DFT results

When PbSn4S2Te3 (I4/mmm) is calculated with GGA-PBEsol, the lowest q = 0 optical phonon frequency ν_opt (minus sign if imaginary) is -94.89 1/cm.